Crystal	Space group	Case	Theory	Remark	Result
gaseous TaF5(OH2)	-	name: aquapentafluorotantalum	binary-encounter-Bethe (BEB) theory on G0W0 levels//ωB97X-D3(BJ)	not checked against measurements	peak value of the total electron ionisation cross-section Q$_{ion}$ 12.0 Å²; electron energy at the ionization cross section maximum 112 eV
zircon-type HfSiO$_4$	-	Cu interstitial ($\mathrm{Cu_{i}}$)	r2SCAN with HSE06 band edges	a lower state may be missing; the carriers may be the host's own	zero-phonon line for hole capture in charge state -1 5.15 eV; reorganization energy for hole capture by the q = -1 defect 2.35 eV; mean phonon energy E$_{ph}$ for capture of a hole by the -1 charge state 45 meV; S (Huang–Rhys, lower bound) for h⁺ capture at q = -1 52.8; classical barrier for nonradiative hole capture in charge state -1 0.83 eV; full width at half maximum of the emission band at 300 K for hole capture at charge -1 0.91 eV
an SnS-type monolayer of SiSe	-	relaxed from a polar start	r²SCAN	not checked against measurements; another form is lower than the polar one	valence band edge E$_v$ relative to the vacuum above the top surface -5.309 eV; energy of the conduction band bottom with the top-side vacuum level set to zero -3.751 eV
a-In-Ga-O (cation ratio In:Ga = 3:1)	-	In atom (bonded to 6 O; 3.94 Å from the defect) at an O vacancy holding one H (charge +1; as H on metal; the missing O was bonded to 2 In and 2 Ga; nearest metals Ga at 1.9 Å, In at 2.3 Å, Ga at 2.4 Å, In at 2.5 Å and Ga at 3.4 Å)	HSE06 on r2SCAN geometries	such values missed their lab check, which had only other elements; a learned potential made the glass; the structure isn't a minimum in HSE06; includes a lasting rearrangement of the glass	¹¹⁵In C_Q -264 MHz
the aqueous oxidation of the In-P bond of In(OH)2(H2O)-PH2 (a cluster model of InP) by Cl2	-	3 further explicit waters, etchant at 1 mol/L, multistep oxidation	ωB97M-V/SMD//B3LYP-D4	this method missed its lab check; a lower path may exist; the metal has fewer neighbors than in many solids, so may react far more easily than its film; the metal may hold too few waters; ωB97M-V's barriers on metals are below measured ones	Gibbs free energy barrier at 25 °C (largest rise from the reactants or any preceding minimum) 3.7 kJ mol⁻¹; log10(k$_{Eyring}$/s⁻¹) per bond at 25 °C with 1 mol/L etchant 12.1
a-In-Zn-O (cation ratio In:Zn = 2:1)	-	O atom (bonded to 3 In and 1 Zn; 2.80 Å from the defect) at interstitial H (charge +1; as a hydroxyl; nearest metals Zn at 2.5 Å, In at 2.6 Å, In at 2.6 Å, Zn at 2.7 Å and In at 2.8 Å)	HSE06 on r2SCAN geometries	such values missed their lab check; a learned potential made the glass	electric quadrupole coupling constant C_Q of the O-17 nucleus -1.17 MHz
amorphous In-Ga-Zn oxide (In:Ga:Zn = 1:1:2)	-	O atom (neighbours Ga at 1.85 Å (which has 4 O), Zn at 1.90 Å (4 O), Ga at 1.93 Å (3 O); 3.07 Å from the defect) at an O vacancy (charge 0; the missing O was bonded to 1 Ga and 2 Zn; nearest metals Zn at 1.6 Å, Ga at 1.6 Å, Zn at 2.1 Å, Zn at 3.3 Å and Ga at 3.3 Å)	r²SCAN	not checked against measurements; a learned potential made the glass; includes a lasting rearrangement of the glass; with the core hole its sign may differ	initial-state O 1s core-level binding energy shift relative to the O average in the defect-free film -0.06 eV; O 1s binding energy shift in the initial-state approximation, relative to the same atom without the defect -0.25 eV
clean Al(100) surface after uptake of 12.6 N atoms/nm²	-	reaction 1/2 N2(g) → N(surface), in-plane supercell area: 1.27 nm2	rev-vdW-DF2//r2SCAN+rVV10	r2SCAN+rVV10 missed its lab check; a rebuilt layer, which a real surface needn't reach	mean reaction energy between zero coverage and this coverage -2.19 eV; average reaction energy from 9.4 per nm² to this coverage -2.72 eV
cubic Sc2O3	Ia-3	interstitial H, net spin 0 μB at charge +1 and 1 μB at charge 0	r²SCAN	one charge is never the lowest (negative U); such values missed their lab check	ΔE$_{rel}$ at q = +1, initial geometry q = 0 4.46 eV
5-atom Cu nanocluster on the (101) face of α-cristobalite SiO$_2$ carrying 2.4 Me3SiO groups/nm² and 2.4 OH groups/nm²	-	minimum-energy configuration found, non-reacted with the surface	rev-vdW-DF2	the same calculation in r2SCAN+rVV10 missed its lab check; an atom lies within the surface; may include a change of the surface itself; includes the cost of raising sunken adatoms to the surface; rests on an intact structure that is metastable against reacting with the surface; a cluster changed between flat and heaped in this method; the flat form isn't level	E_(N−1) + E$_1$ − E$_N$ (adsorbed clusters and isolated adatom) 1.57 eV
Sc at the Σ17 (530)[001] symmetrical tilt grain boundary in body-centred cubic Mo	-	most stable site, solute coverage of 1 atom per 0.87 nm²	r²SCAN	-	distance from the Sc solute to the nearest Mo atom 2.74 Å; q$_{Bader}$ of the Sc solute 1.43 e; Voronoi atomic volume of segregated Sc 18.7 Å^3
Ti diffusion along the coincidence interface of Cu(111) with Si-terminated 3C-SiC(111)	-	matched at 13:9 surface cells, rotated by 13.9°, SiC strained by -1.4% and -1.4%	r²SCAN	this method missed its lab check; an idealized interface	energy of substitutional Ti above the most favourable Ti configuration there 0.00 eV; energy difference between the substitutional Ti–vacancy pair on Cu sites and the most stable state of Ti there 0.89 eV
bixbyite Y$_2$O$_3$	-	vacancy–F defect pair (VO–FO), charge 0, spin 1/2, about C1 symmetry, nucleus: Y with 6 O at 2.26 to 2.34 Å, 3.75 Å from the atom with the most spin	DD-PBE0 on HSE06 geometries	-	local spin population from Voronoi analysis 0.079 electrons
the reaction AlH2(dmap)* → AlH(dmap)* + H* on Al/Cu-terminated θ-CuAl2(101)	-	dmap: 1-dimethylamino-2-propoxide	harmonic transition-state theory on RPBE//rev-vdW-DF2	the path may not begin at the reactant's pose	log10(k$_{rev}$/s⁻¹) at 300 °C, per site at unit coverages 6.4; log10 of the reaction probability per gas-surface collision at 300 °C -3.6
fluorine atom adsorbed on the Si/Ti termination of TiSi(210)	-	axes b < c < a, 1.0 F atoms/nm², most stable site	rev-vdW-DF2	-	height of F relative to the top atomic plane of the clean surface 1.76 Å; F–Ti nearest-neighbour distance 1.80 Å; atoms-in-molecules (AIM) charge of fluorine -0.64 e
reaction Co(CH$_2$CHCH$_2$)(CO)$_3$* → Co(CH$_2$CHCH)(CO)$_3$* + H* on Si-terminated CoSi$_2$(111) precovered with 8.1 H per nm²	-	periodic surface cell of 1.49 square nanometres	rev-vdW-DF2	this method missed its lab check on clean surfaces' barriers; the layer has a lower arrangement that the search missed; the barrier may be far too high, as the path may not begin at the reactant's lowest pose	E$_{TS}$ − E$_{IS}$, with the adsorbed reactant as initial state 0.96 eV